DFT results

A sheet of Mo3SSe4Te [Cm] (2 layers) was studied in PBE+D3(BJ), where its average nearest-neighbor distance equals 2.504 Å, its geometric thickness (center to center of the outermost atoms) equals 10.03 Å and its mean layer spacing equals 6.438 Å.

Within DFT (PBE), the InGa2AsSb2(11-20) surface [P3m1, trigonal] (6.6 Å film) is found to have an average nearest-neighbor distance of 2.622 Å, a film thickness (nucleus to nucleus) of 5.304 Å and a closest atom–atom distance of 2.468 Å.

Within DFT (PBEsol), the TaPtSi2(1 0 0) surface [Pmn2_1, orthorhombic] (3.5 Å film) is found to have an average nearest-neighbor distance of 2.402 Å, a film thickness (nucleus to nucleus) of 1.850 Å and a closest atom–atom distance of 2.375 Å.

Within DFT (PBE), the Ru2GeSi(0 0 1) surface [P2_1, monoclinic] (14.5 Å film) is found to have an average nearest-neighbor distance of 2.415 Å, a film thickness (nucleus to nucleus) of 13.57 Å and a closest atom–atom distance of 2.335 Å.

Within DFT (PBE), the (10-10) surface of NiAs-type RhBi [P63/mmc] (10.9 Å film) is found to have an average nearest-neighbor distance of 2.734 Å, a film thickness (nucleus to nucleus) of 9.436 Å and a closest atom–atom distance of 2.690 Å.

Within DFT (PBEsol), the YAlGe(0 1 0) surface [Cmcm, orthorhombic] (20.6 Å film) is found to have an average nearest-neighbor distance of 2.790 Å, a film thickness (nucleus to nucleus) of 18.97 Å and a closest atom–atom distance of 2.709 Å.

The (10-10) surface of CoAg [R-3m] (3.9 Å film) was studied in DFT (PBE), where its average nearest-neighbor distance equals 2.504 Å, its film thickness (nucleus to nucleus) equals 2.634 Å and its closest atom–atom distance equals 2.228 Å.

Within DFT (PBEsol), the (001) surface of Fe [Fm-3m] (9.1 Å film) (remark: doubtful) is found to have an average nearest-neighbor distance of 2.406 Å, a film thickness (nucleus to nucleus) of 7.344 Å and a closest atom–atom distance of 2.406 Å.

the Al5AsSb4(11-20) surface [R3m, rhombohedral] (6.4 Å film) was studied in DFT (PBEsol), where its average nearest-neighbor distance equals 2.603 Å, its film thickness (nucleus to nucleus) equals 4.925 Å and its closest atom–atom distance equals 2.432 Å.

the rock salt barium telluride(1 1 0) surface (9.8 Å film) was studied in DFT (PBEsol), where its average nearest-neighbor distance equals 3.355 Å, its film thickness (nucleus to nucleus) equals 7.342 Å and its closest atom–atom distance equals 3.334 Å.

Within DFT (PBE), the TiCo2Be(1 1 0) surface [Fm-3m, cubic] (5.9 Å film) is found to have an average nearest-neighbor distance of 2.354 Å, a film thickness (nucleus to nucleus) of 4.075 Å and a closest atom–atom distance of 2.303 Å.

Within DFT (PBE), the rutile molybdenum dioxide(1 0 0) surface (4.7 Å film) is found to have an average nearest-neighbor distance of 1.907 Å, a film thickness (nucleus to nucleus) of 4.277 Å and a closest atom–atom distance of 1.900 Å.